Compound; Symmetry; System; Theory; Remark; Result; experiment
X1 phase Y2SiO5; -; at T = 300 K; r²SCAN; -; "κ_L,a 2.3 W m⁻¹ K⁻¹; LTC along the b-axis 2.7 W m⁻¹ K⁻¹; lattice thermal conductivity κ_l in the c direction 3.0 W m⁻¹ K⁻¹"; Y2SiO5 (phase not stated): thermal conductivity 4.5 W/(m K)
S1 Se1 Si1; #14; at T = 300 K; r2SCAN+rVV10; -; "κ_L,a 1.3 W m⁻¹ K⁻¹; LTC along the b-axis 3.0 W m⁻¹ K⁻¹; lattice thermal conductivity κ_l in the c direction 6.0 W m⁻¹ K⁻¹"; -
Hf1 La2 O5; #63; at T = 300 K; r²SCAN; -; "κ_L,a 6.2 W m⁻¹ K⁻¹; LTC along the b-axis 3.9 W m⁻¹ K⁻¹; lattice thermal conductivity κ_l in the c direction 6.6 W m⁻¹ K⁻¹"; -
Ge1 Li2 Se4 Zn1; #7; at T = 300 K; r²SCAN; -; "lattice component of thermal conductivity (κ_l) 4.3 W m⁻¹ K⁻¹; lattice thermal conductivity κ_pure of isotopically pure material 4.4 W m⁻¹ K⁻¹; κ_ph with boundary scattering for 100 nm grains 2.3 W m⁻¹ K⁻¹; phonon thermal diffusivity 2.7 mm²/s; isochoric heat capacity per unit volume 1.62 MJ/(m³ K); heat-capacity-weighted anharmonic linewidth (% of frequency) 1.4"; -
As1 P1 Ru1; #10; at T = 300 K; r²SCAN; -; "κ_L,a 28 W m⁻¹ K⁻¹; LTC along the b-axis 29 W m⁻¹ K⁻¹; lattice thermal conductivity κ_l in the c direction 28 W m⁻¹ K⁻¹"; -
Cd1 In1 Sb1 Te1; #160; at T = 300 K; r2SCAN+rVV10; -; "lattice component of thermal conductivity (κ_l) 5.3 W m⁻¹ K⁻¹; lattice thermal conductivity κ_pure of isotopically pure material 5.4 W m⁻¹ K⁻¹; κ_ph with boundary scattering for 100 nm grains 2.7 W m⁻¹ K⁻¹; phonon thermal diffusivity 4.6 mm²/s; isochoric heat capacity per unit volume 1.16 MJ/(m³ K); heat-capacity-weighted anharmonic linewidth (% of frequency) 1.9"; -
Pd1 S4 Se2 Ta2; #12; at T = 600 K; r2SCAN+rVV10; -; "lattice component of thermal conductivity (κ_l) 7.4 W m⁻¹ K⁻¹; lattice thermal conductivity κ_pure of isotopically pure material 7.5 W m⁻¹ K⁻¹; κ_ph with boundary scattering for 100 nm grains 4.7 W m⁻¹ K⁻¹; phonon thermal diffusivity 3.8 mm²/s; isochoric heat capacity per unit volume 1.98 MJ/(m³ K); heat-capacity-weighted anharmonic linewidth (% of frequency) 2.2"; -
Ca1 Mn4 O12 Y3; #6; at T = 300 K; r2SCAN+U; "metallic, and in good metals electrons carry most of the heat; the lattice part leaves out scattering by electrons, so may be too high"; "lattice component of thermal conductivity (κ_l) 4.8 W m⁻¹ K⁻¹; lattice thermal conductivity κ_pure of isotopically pure material 4.8 W m⁻¹ K⁻¹; κ_ph with boundary scattering for 100 nm grains 3.7 W m⁻¹ K⁻¹; phonon thermal diffusivity 1.6 mm²/s; isochoric heat capacity per unit volume 3.00 MJ/(m³ K); heat-capacity-weighted anharmonic linewidth (% of frequency) 2.4"; -
F6 Mg1 O2 V2; #1; at T = 300 K; r2SCAN+U; -; "κ_L,a 3.7 W m⁻¹ K⁻¹; LTC along the b-axis 4.1 W m⁻¹ K⁻¹; lattice thermal conductivity κ_l in the c direction 2.6 W m⁻¹ K⁻¹"; -
Ca3 Co1 O6 Sc1; #167; at T = 300 K; r2SCAN+U; -; "lattice component of thermal conductivity (κ_l) 9.0 W m⁻¹ K⁻¹; lattice thermal conductivity κ_pure of isotopically pure material 9.0 W m⁻¹ K⁻¹; κ_ph with boundary scattering for 100 nm grains 6.9 W m⁻¹ K⁻¹; phonon thermal diffusivity 3.2 mm²/s; isochoric heat capacity per unit volume 2.80 MJ/(m³ K); heat-capacity-weighted anharmonic linewidth (% of frequency) 1.5"; -
MgNiPdF6; P42nm; at 300 K; r2SCAN+U; -; "κ_L,a 7.5 W m⁻¹ K⁻¹; LTC along the b-axis 7.5 W m⁻¹ K⁻¹; lattice thermal conductivity κ_l in the c direction 8.8 W m⁻¹ K⁻¹"; -
In1 K2 Na1 P2; #72; at T = 300 K; r2SCAN+rVV10; -; "κ_L,a 2.1 W m⁻¹ K⁻¹; LTC along the b-axis 1.6 W m⁻¹ K⁻¹; lattice thermal conductivity κ_l in the c direction 2.6 W m⁻¹ K⁻¹"; -
Ba3 Se7 Th1; #44; at T = 600 K; r2SCAN+rVV10; -; "lattice component of thermal conductivity (κ_l) 0.81 W m⁻¹ K⁻¹; lattice thermal conductivity κ_pure of isotopically pure material 0.81 W m⁻¹ K⁻¹; κ_ph with boundary scattering for 100 nm grains 0.68 W m⁻¹ K⁻¹; phonon thermal diffusivity 0.62 mm²/s; isochoric heat capacity per unit volume 1.30 MJ/(m³ K); heat-capacity-weighted anharmonic linewidth (% of frequency) 4.8"; -
CaMg5As4; P-3m1; at 600 K; r²SCAN; -; "lattice component of thermal conductivity (κ_l) 1.1 W m⁻¹ K⁻¹; lattice thermal conductivity κ_pure of isotopically pure material 1.1 W m⁻¹ K⁻¹; κ_ph with boundary scattering for 100 nm grains 1.0 W m⁻¹ K⁻¹; phonon thermal diffusivity 0.62 mm²/s; isochoric heat capacity per unit volume 1.83 MJ/(m³ K); heat-capacity-weighted anharmonic linewidth (% of frequency) 7.4"; -
NpOCl4; I4/m; at 300 K; r2SCAN+rVV10; -; "lattice component of thermal conductivity (κ_l) 2.1 W m⁻¹ K⁻¹; lattice thermal conductivity κ_pure of isotopically pure material 2.1 W m⁻¹ K⁻¹; κ_ph with boundary scattering for 100 nm grains 1.8 W m⁻¹ K⁻¹; phonon thermal diffusivity 1.4 mm²/s; isochoric heat capacity per unit volume 1.46 MJ/(m³ K); heat-capacity-weighted anharmonic linewidth (% of frequency) 4.6"; -
Ga1 Na1 O6 Si2; #15; at T = 300 K; r²SCAN; -; "lattice component of thermal conductivity (κ_l) 6.9 W m⁻¹ K⁻¹; lattice thermal conductivity κ_pure of isotopically pure material 6.9 W m⁻¹ K⁻¹; κ_ph with boundary scattering for 100 nm grains 4.9 W m⁻¹ K⁻¹; phonon thermal diffusivity 2.6 mm²/s; isochoric heat capacity per unit volume 2.64 MJ/(m³ K); heat-capacity-weighted anharmonic linewidth (% of frequency) 1.7"; -